Calculated properties

| Crystal | Space group | Case | measured | Method | Remark | Result |
|---|---|---|---|---|---|---|
| gas-phase dissociative ionization e⁻ + hmds → (CH3)2SiNSi(CH3)3 + CH3⁺ + 2 e⁻ | - | parent molecule: bis(trimethylsilyl)aminyl radical | - | ωB97M-V//ωB97X-D3(BJ) | not checked against measurements | thermochemical threshold energy at 0 K 11.35 eV |
| reaction Nb(CH3)3Cl2(g) + Si3H8(g) → NbSi2(s) + SiCl2(g) + 5/2 H2(g) + 3 CH4(g) | - | - | - | rev-vdW-DF2 | this method missed its lab check, putting depositions too far uphill | electronic reaction energy -3.66 eV; reaction free energy with each gas at 1 bar (200 °C) -5.75 eV; reaction free energy with each gas at 1 bar (300 °C) -6.19 eV; reaction free energy with each gas at 1 bar (400 °C) -6.62 eV |
| isolated neutral Mn–Br atom pair | - | ΔE = E_pair − ΣE_atom, lowest electronic state identified | - | scalar-relativistic PBE0 | not checked against measurements | interaction energy (2 Å apart) -2.116 eV |
| elementary step ScBr* + H* ⟶ Sc* + HBr* on Al/Sc-terminated Al3Sc(111) | - | - | - | harmonic transition-state theory on RPBE//rev-vdW-DF2 | no saddle, and the path may rise further | log10 of the forward rate constant in s⁻¹ (200 °C, per site at unit coverages) -15.0; log10 of the forward rate constant in s⁻¹ (300 °C, per site at unit coverages) -9.9; log10 of the forward rate constant in s⁻¹ (400 °C, per site at unit coverages) -6.3; log10 of the backward rate constant in s⁻¹ (300 °C, per site at unit coverages) 12.8 |
| adsorption layer of CHC on the (210) facet of TiSi (silicon termination, cell edges b < c < a) | - | lateral cell area: 0.97 nm² | - | r2SCAN+rVV10//rev-vdW-DF2 | not checked against measurements; the surface itself rearranges; at best metastable in rev-vdW-DF2 | mean formation energy per adsorbate (10.3 per nm², against CH4(g) and H2(g)) 4.01 eV |
| bare monoclinic HfO2(001) | - | O atom (in CH3O; bonded to C, and to Hf of the surface; accepting an H bond from O) of reacted MeOH (split into CH3O (on Hf) and H (on O)), coverage 0.95 per nm² | - | r2SCAN ΔSCF on r2SCAN+rVV10 geometries | its lab check passed, but had no case like this; the surface is metastable, as it has a lower form; other products may be lower | core-level O 1s binding energy (from the vacuum level of the adsorbate-free surface, calibrated to one measured line) 536.98 eV; core-level O 1s binding-energy shift (relative to the substrate's own line) 0.93 eV; initial-state part of the O 1s shift (relative to the substrate's own line) 0.15 eV; final-state (screening) part of the O 1s shift (relative to the substrate's own line) 0.78 eV |
| isolated neutral Pd–Hf atom pair | - | different orbitals for different spins, lowest state found | - | scalar-relativistic r2SCAN | - | expectation value of S² (1.4 Å apart) 2.01; expectation value of S² (1.5 Å apart) 2.01; expectation value of S² (1.6 Å apart) 2.02; expectation value of S² (1.8 Å apart) 2.02; expectation value of S² (2 Å apart) 2.02; expectation value of S² (2.2 Å apart) 2.03 |
| amorphous In-Zn oxide (In:Zn = 1:3) | - | Zn atom (bonded to 4 O; 3.91 Å from the defect) at an O vacancy holding one H (charge -1; as H on metal; the missing O was bonded to 1 In and 3 Zn; nearest metals Zn at 1.9 Å, Zn at 2.0 Å, Zn at 2.1 Å, In at 2.1 Å and Zn at 3.0 Å) | - | r2SCAN meta-GGA | not checked against measurements; a learned potential made the glass; it may ionize in a larger cell; metals trap two of the electrons, and in HSE06 such forms are almost never as stable as charge +1; without the cell's charged background, about 0.2 eV higher per unit of positive charge; with the core hole its sign may differ | initial-state Zn 1s binding-energy shift (relative to its element's mean in the defect-free film) 0.34 eV; initial-state Zn 1s binding-energy shift (relative to the same atom without the defect) 0.08 eV |
| gas-phase reaction GeMe3(OSiH3) → GeMe3 + OSiH3 | - | - | - | a collision-limit estimate on ωB97M(2)//PBE0-D3(BJ) | not checked against measurements | log10 of an upper bound on the high-pressure rate constant in s⁻¹ (200 °C) -34.2; log10 of an upper bound on the high-pressure rate constant in s⁻¹ (300 °C) -25.0; log10 of an upper bound on the high-pressure rate constant in s⁻¹ (400 °C) -18.5 |
| cubic diamond (carbon) | - | substitutional chlorine atom, -1 charge state with 2 unpaired e⁻ | - | r2SCAN meta-GGA | - | on-site force constant of Cl (softest direction) 21.6 eV/Å²; on-site force constant of Cl (intermediate direction) 25.8 eV/Å²; on-site force constant of Cl (stiffest direction) 26.3 eV/Å² |
| zirconium disilicide(1 1 0) | Cmcm, orthorhombic | outer planes as cut: Zr/Si/Si/Si at depths of 0.0/0.5/1.2/1.6 Å, axes: 3.7 × 14.8 × 3.7 Å | ZrSi2 (Cmcm): work function = 3.9 eV | r2SCAN+rVV10//rev-vdW-DF2 | not checked against measurements | work function 3.21 eV |
| gas-phase reaction Hf(CH3)2Cp2 + Si(OH)2(OSiH3)2 → Hf(OSi(OH)(OSiH3)2)(CH3)Cp2 + CH4 | - | second reactant: a molecular model of a geminal silanol; surface modeled: silica | - | ωB97X-D3(BJ) | - | Hf-C distance (reacting bond in the first reactant) 2.25 Å; Hf-C Mayer bond order (reacting bond in the first reactant) 1.07; Hirshfeld charge on the Hf in the first reactant 0.53 e; H-O distance (reacting bond in the second reactant) 0.96 Å; H-O Mayer bond order (reacting bond in the second reactant) 0.93 |
| deprotonation of [Co(SO4)(H2O)5] to [Co(SO4)(OH)(H2O)4]⁻ and H⁺ in aqueous solution | - | ligand, in any protonation state: sulfate | - | LC-ωPBE-D3(BJ)/SMD//B3LYP-D4 with no outer waters and a literature proton hydration energy | the same calculation in ωB97M-V/SMD missed its lab check; the method's mean absolute error on like measurements is 4.1 log units | pKa at 25 °C 13.3 |
| gas-phase reaction MoOCl4 + SiF(OSiH3)3 → Mo(OSi(OSiH3)3)Cl4F | - | second reactant: a molecular model of a fluoride; surface modeled: silica | - | ωB97X-D3(BJ) | - | Hirshfeld charge on the Mo in the first reactant 0.82 e; Si-F distance (reacting bond in the second reactant) 1.58 Å; Si-F Mayer bond order (reacting bond in the second reactant) 1.22; Hirshfeld charge on the Si at the reaction site in the second reactant 0.63 e |
| gaseous FeF2(CO)2⁺ | - | sextet, cation of: dicarbonyldifluoroiron | - | r2SCAN-D4//ωB97X-D3(BJ) | a ground state's spin is unsure | electronic energy of the quartet relative to the sextet -0.17 eV |
| gas-phase reaction between Si2H6 and SiH2 yielding the insertion product Si3H8 | - | - | - | PW6B95-D3(BJ) on a saddle from the learned potential OrbMol-v2 | not checked against measurements; DFT didn't confirm this saddle | transition-state electronic energy relative to the separated reactants (singlet path) -78.0 kJ/mol |
| Al | Fm-3m | free-standing 0.23 nm thick (111) film, 1 atomic layer, 300 K, current along [1-21] | - | RPBE on rescaled r2SCAN geometries | not checked against measurements | ballistic conductance per width 6.45 G₀/nm; ballistic conductance per cross-sectional area 2.13 ×10¹⁵ S/m²; ratio to the bulk's ballistic conductance per area 1.44; ratio to the bulk's conductivity (at the same constant relaxation time) 1.31 |
| GeSi3 | P-4m2, tetragonal | arsenic on the silicon site, ordered alloy, host site 2g (neighbors: 2 × Si, 2 × Ge, ⟨d⟩ = 2.38 Å) | - | r2SCAN with HSE06 band edges + a hydrogenic model with r2SCAN's band mass | this method missed its lab check | transition level above valence band (+1/0) 0.90 eV; transition level below conduction band (+1/0) 0.03 eV |
| aqueous-phase reaction of [Cu(H2O)4]⁺ with H2NSO3⁻ giving [Cu(H2NSO3)(H2O)3] + H2O | - | ligand, in any protonation state: sulfamate | - | DLPNO-CCSD(T)/CBS//B3LYP-D4 plus ωB97M-V/SMD solvation with no outer waters | the same calculation in ωB97M-V/SMD missed its lab check; the method's mean absolute error on like measurements is 9.5 log units | log10 of the binding constant at 25 °C 4.0 |
| gaseous VBr | - | name: vanadium monobromide | - | ωB97M-V//ωB97X-D3(BJ) | not checked against measurements; not a one-electron transition, so may not be a spectrum's first strong band | vertical ionization energy 7.45 eV |
| reaction Ru(CH3)Cp(CO)2* → Ru(cyclo[CCHCHCHCH])(CH3)(CO)2* + H* on Ru(0001) | - | - | - | optB88-vdW//rev-vdW-DF2 | this method puts whole depositions too far uphill | reaction energy (each species adsorbed separately) -1.38 eV |
| CoBr(g) + e⁻ → Co⁻(g) + Br(g) | - | - | - | PBE0-D3(BJ)//ωB97X-D3(BJ) | not checked against measurements; the double hybrid and the other functionals disagree | thermochemical threshold energy at 0 K 2.52 eV |
| rutile TiO2 with 1 Y for Ti and 1 F for O in 16 formula units | - | lowest arrangement found, stress-free, space group Cm, the ideal rutile cell's axes a ≤ b | - | r2SCAN+rVV10 | not checked against measurements; the rutile cell can't hold a distortion that may lower it; functionals disagree on how polar it is; undoped rutile TiO2 comes out much too soft; includes local shifts around the defects | mean polar displacement of Ti along a 0.020 Å; mean polar displacement of Ti along b 0.020 Å; mean polar displacement of Ti along c 0.005 Å |
| gaseous SnMe3(iBu) | - | - | - | PBE0-D3(BJ) | - | dipole moment 0.18 D; HOMO energy -7.20 eV; calculated HOMO-LUMO gap 6.86 eV; zero-point energy 601.5 kJ/mol; standard entropy at 298 K 500 J/(mol K); harmonic wavenumber of the strongest infrared band 777 cm-1 |
| polar orthorhombic (Pca21) HfO2 with Gd on 6.25% of the cation sites and compensating vacancies on 1.56% of the O sites | - | (001) film at -3% biaxial strain, one quasi-random Hf30Gd2O63 cell | - | r2SCAN meta-GGA | not checked against measurements | mean static permittivity (at fixed strain) 20.1; static permittivity normal to the film (at fixed strain) 22.3; mean optical permittivity 4.70; static permittivity along the long axis a (at fixed strain) 17.5; static permittivity along b (at fixed strain) 20.4; static permittivity along the polar axis c (at fixed strain) 22.3 |
| polar orthorhombic (Pca21) Hf0.5Zr0.5O2 with Gd on 3.12% of the cation sites and F on 1.56% of the anion sites | - | stress-free, one quasi-random Zr16Hf15GdO63F cell | - | DFT-LDA | not checked against measurements | Hill bulk modulus 229 GPa; Hill shear modulus 112 GPa |
| hydroxylated monoclinic ZrO2 (-111) facet with 4.5 μ-OH groups per nm² | - | C atom (in C5H9O2; bonded to 3 H and C; one of 3 alike) of reacted tBuCOOH (split into C5H9O2 (on Zr) and H (on O)), adsorbate coverage of 0.75 per nm² | - | r2SCAN+rVV10 | other products may be lower | bond length C-H 1.09 Å; bond length C-C 1.53 Å; height above the adsorbate-free surface's top heavy atom 3.4 Å |
| lone titanium atom on a free-standing one-layer 1T-TiS2 membrane with one missing S atom in the top face | - | as adsorbed, bottom-side approach | - | r2SCAN+rVV10 | the spin state depends on the k-mesh | Hirshfeld moment of Ti 1.14 μB; net spin moment 5.96 μB |
| HfO2 + 18.8 at.% Fe (cation basis), orthorhombic Pbca, antipolar, with 4.69% of O sites empty to balance the dopant charge | - | fully relaxed, single Hf26Fe6O61 SQS | - | r2SCAN+rVV10 | - | volume per cation site 32.46 Å³; net spin moment of the cell (from a start with parallel spins) 30 μB |
| adsorbed Al(C2H5)Cl2 on the Al-terminated γ-TiAl(110) surface | - | - | - | rev-vdW-DF2 | this method missed its lab check on binding energies | harmonic free energy of adsorption at 10 Pa (200 °C) -0.47 eV; harmonic free energy of adsorption at 10 Pa (300 °C) -0.20 eV; harmonic free energy of adsorption at 10 Pa (400 °C) 0.07 eV |
| Si–O bond cleavage in Si(OH)3-OSiH3 (a cluster model of SiO2) by HF in aqueous solution | - | 2 added explicit waters, c(etchant) = 1 mol/L, along the associative path | - | r2SCAN-D4/SMD//B3LYP-D4 | this method missed its lab check; in ωB97M-V/SMD it lies below a neighboring minimum, so is no barrier from that side | Gibbs energy of the second transition state relative to the separated reactants (H transfer, 25 °C) 33.7 kJ/mol; Gibbs energy of the third transition state relative to the separated reactants (Si-O breaks, 25 °C) 37.1 kJ/mol |
| product complex of the gas-phase silylation Cu(Me-amd) + Si2H6 → Cu(SiH3) + SiH3N(C(CH3)(NCH3))(CH3) | - | singlet; Me-amd: N,N'-dimethylacetamidinate | - | PW6B95-D3(BJ)//ωB97X-D3(BJ) | not checked against measurements | enthalpy at 298 K relative to the separated reactants -179.3 kJ/mol |